Computed values

We ran r²SCAN on WV4 (I4/m) and found that its cell length a is 6.752 Å, its c lattice constant is 3.033 Å, its density is 9.310 g cm⁻³, its avg. NN distance rNN is 2.602 Å, its minimum first-shell distance around V is 2.596 Å and its longest V–X distance (X = first-shell neighbor) is 3.033 Å.
We ran PBEsol+DMFT on Mo₅CrN₆ (#12) (in the Hf₅CrN₆ lattice) and found that its maximum long-time d-shell magnetic moment in the paramagnetic phase is 3.067 Bohr magnetons and its largest equal-time local magnetic moment of any d shell is 3.284 Bohr magnetons.
When TiWV2C4 (C2/m) is calculated with BEEF-vdW, the theoretical energy band gap is 0.00 eV.
We ran GGA-PBEsol on Zr₄RhMn (#97) and found that its volume is 18.9 Å³/atom.
We ran r²SCAN on Ir₃Pb₇ (#229) (in the Ir₃Sn₇ lattice) and found that its D(E) averaged from about 0.4 eV below to about 0.4 eV above EF is 0.422 states/eV per atom.
We ran LDA+SOC on Fe₂CoNi (#139) and found that its D(E) averaged from about 0.2 eV below to about 0.2 eV above EF is 1.523 states/eV per atom, its maximum spin magnetic moment on a single atom is 2.142 Bohr magnetons and its magnitude of the largest atomic orbital magnetic moment is 0.049 Bohr magnetons.
We ran r²SCAN on ordered In₀.₅Ga₀.₂₅Al₀.₂₅N (#44) (+2% (001) biaxial strain, out-of-plane dimension fixed) and found that its reciprocal of the direction-averaged inverse hole effective mass is 0.752 m₀, its E_strained − E_unstrained is 9.793 meV/atom and its mean in-plane stress σ∥ (positive = tensile) is 5.952 GPa.
We ran HSE on WCu₃ (#71) and found that its volume is 12.7 Å³/atom.
We ran GGA-PBEsol on PbSi₆C₃Ge₄ (#160) and found that its formation energy from the elements is 0.42 eV/atom.
We ran GGA-PBEsol on GaAl3P3Sb (R3m) and found that its theoretical Eg^dir is 0.480 eV.
When FrAgSnCl₂F₄ (#5) is calculated with r²SCAN+rVV10 (remark: doubtful), the reciprocal of the direction-averaged inverse hole effective mass is 6.283 m₀.
When Sr₃ScPt₄ (#123) is calculated with r²SCAN, the Voigt–Reuss–Hill shear modulus is 31.14 GPa, the VRH Young's modulus is 81.83 GPa, the elastic constant C11 is 120.9 GPa, the elastic constant C12 is 47.59 GPa, the elastic constant C13 is 48.25 GPa and the elastic constant C33 is 130.0 GPa.
When TaRu₆Al₅ (#65) is calculated with HSE (remark: doubtful: it includes the strain energy of another functional's geometry), the formation energy from the elements is -0.90 eV/atom.
We ran r²SCAN on Sr₂CrTaO₆ (#127) (remark: not the ground state) and found that its density is 6.782 g cm⁻³, its avg. NN distance rNN is 2.096 Å, its cell length a is 5.574 Å and its c lattice constant is 7.947 Å.
We ran GGA-PBEsol on Y₄FeZn₃ (#123) and found that its volume is 20.9 Å³/atom.
We ran MACE-MPA-0 (machine-learned potential) on Al5B2P5As2 (Imm2) and found that its θD from elastic constants is 463.4 K.